DFT results

Compound, Symmetry, System, Functional, Remark, Result, expt.
VMo4Ge3, I4/mcm, "(101) surface, 4.3 Å film", HSE, -, density of states N(E) averaged over approximately E_F ± 0.2 eV 0.356 states/eV per atom, -
keithconnite (Pd20Te7), -, "palladium-site molybdenum (Mo_Pd) (site 1 of 4), 1 in 20", PET-MAD-S 1.6 (machine-learned potential), -, energy of substitution 1.72 eV, -
In2Ga4As5Sb, Pm, "neutral As vacancy (site 4 of 5), 48-atom cell, from the pure elements", r²SCAN, doubtful, ΔE_f 2.92 eV, -
Sr4Pt2Cu6PbAs7, "Cm, #8", middle pair, HSE12s, -, density of states N(E) averaged over approximately E_F ± 0.4 eV 0.298 states/eV per atom, -
Cu2Ta3NbSb6, "Fmm2, #42", -, WC, -, density of states N(E) averaged over approximately E_F ± 0.4 eV 0.544 states/eV per atom, -
TiAgIn, -, "thin (11-20)-oriented layer, about 9 Å thick, with Au for the outermost Ag", HSE, -, density of states N(E) averaged over approximately E_F ± 0.2 eV 0.695 states/eV per atom, -
Ti4NiZn, "P4/mmm, #123", "(110) slab, 8.4 Å film", GGA-PBEsol, -, net magnetization 0.24 μB per atom, -
Ta4W5, "I4/mmm, #139", "tungsten-site vanadium (next to 8 W), 1 in 15", vdW-DF-cx, -, density of states N(E) averaged over approximately E_F ± 0.4 eV 0.743 states/eV per atom, -
WAlO4, "Cmmm, #65", "tungsten-site potassium (K_W), 1 in 4", vdW-DF-C09, doubtful: it includes the strain energy of another functional's geometry, energy of substitution 4.58 eV, -
MgAgBi, -, "(110) film, about 12 Å thick, with Hg for the outermost Ag", HSE, -, density of states N(E) averaged over approximately E_F ± 0.2 eV 0.388 states/eV per atom, -
Cd3HgSe3S, "Amm2, #38", -, r²SCAN, -, electron effective mass m* 0.06 m_e, -
SnPtO4, I41md, "(110) surface, 11.6 Å film", r²SCAN, -, IP 6.99 eV, -
double perovskite strontium aluminum tantalate, -, "strontium-site indium (In_Sr), 12.5% In", GGA-PBEsol, -, net spin magnetic moment per cell 1 μB; highest spin moment of any atom 0.427 μB, -
alpha-gallium nitride, -, "gallium-site hafnium (Hf_Ga), 1 in 18", r²SCAN, doubtful, absorption index k at 193 nm 1.318, -
CaZnIn, P31m, "Ga substituting for Zn, 1 in 9", BEEF-vdW, -, density of states N(E) averaged over approximately E_F ± 0.4 eV 0.546 states/eV per atom, -
Ca4IrO6, "R-3c, #167", "oxygen-site sulfur (S_O), 1 in 24", r²SCAN, -, energy of substitution 2.63 eV, -
Cs2SnZn2Te4, "C2/m, #12", -, r²SCAN+SOC, doubtful, electron effective mass m* 0.35 m_e, -
Ag2TeS3, "Cc, #9", "(010) slab, 11.4 Å film", HISS+SOC, doubtful: it includes the strain energy of another functional's geometry, surface energy 0.25 J m-2, -
Y2Sc2In3N7, "R3m, #160", "neutral missing indium atom (V_In) (site 1 of 3), 42-atom cell, from the pure elements", vdW-DF-cx, doubtful: it includes the strain energy of another functional's geometry, ΔE_f 5.40 eV, -
cotunnite PbCl2, Pnma, "(001) surface, 14.9 Å film", HSE, -, surface energy 0.26 J m-2, -
akimotoite (MgSiO3), R-3, "Cr substituting for Si, 1 in 8", HSE, doubtful, theoretical largest energy gap near the Fermi level 2.663 eV, "undoped MgSiO3 (enstatite, Pbca): band gap = 8.8 eV (300 K, normal-incidence specular reflectance)"
NaSr4B3N6, Im-3m, "neutral B interstitial, 28-atom cell", DD-PBE0, doubtful, theoretical largest energy gap near the Fermi level 2.229 eV, -
TiNi6Ge6, "P6/mmm, #191", "(10-11) slab, 3.8 Å film", GGA-PBEsol, -, work function φ 4.69 eV, -
SrSn3, "R-3m, #166", "strontium-site barium (Ba_Sr) (site 1 of 2), 1 in 8", GGA-PBEsol, -, density of states N(E) averaged over approximately E_F ± 0.4 eV 0.461 states/eV per atom, -
ZrSe2I2, -, "selenium-site arsenic (As_Se) (site 1 of 2) in a sheet, 1 in 12", HSE, -, theoretical largest energy gap near the Fermi level 1.069 eV; theoretical HOMO-LUMO gap 1.069 eV; net spin magnetic moment per cell 1 μB; highest spin moment of any atom 0.198 μB, -
HfAuAl, "P31m, #157", "neutral helium at an interstitial site (He_i), 27-atom cell, from the pure elements", vdW-DF-cx, doubtful: it includes the strain energy of another functional's geometry, ΔE_f 2.67 eV, -
Pd3Cu, "P63/mmc, #194", "(0001) slab, 6.7 Å film", HSE, -, theoretical energy gap 0.00 eV, -
Sc2In2AlN5, "R-3m, #166", "scandium-site titanium (Ti_Sc), 1 in 8", r²SCAN, -, lattice parameter a 3.165 Å; cell parameter along the c axis 38.58 Å; mean dopant–neighbour distance over the 6 closest atoms 2.175 Å; volume change per atom -0.817 %, -
neptunium triiodide, "Cmcm, #63", "2D form, 1 layer", HSE06+D3(BJ), -, IP 6.44 eV, -
barium uranate, "Pbcm, #57", "neutral missing oxygen atom (V_O) (site 2 of 3), 24-atom cell, from the pure elements", r²SCAN, doubtful: it includes the strain energy of another functional's geometry, ΔE_f 5.12 eV, -
Au2HgSiSSe3, Cm, -, GGA-PBEsol, -, mean atomic volume 23.5 Å³ per atom, -
Cu2InAlTe4, "I-42m, #121", -, GGA-PBEsol, -, theoretical largest energy gap near the Fermi level 0.298 eV; theoretical HOMO-LUMO gap 0.298 eV, -